formula & method & I-H distance (broken bond, in the product) [Å] & I-H Mayer bond order (broken bond, in the product) & Ir-I distance (new bond in the product) [Å] & Ir-I Mayer bond order (new bond in the product) & Ir-H distance (new bond in the product) [Å] & Ir-H Mayer bond order (new bond in the product) \\
\hline
gas-phase oxidative addition of HI to IrCl(CO)2 to form IrHClI(CO)2 & ωB97X-D3(BJ) & 3.14 & 0.05 & 2.60 & 0.81 & 1.53 & 0.91 \\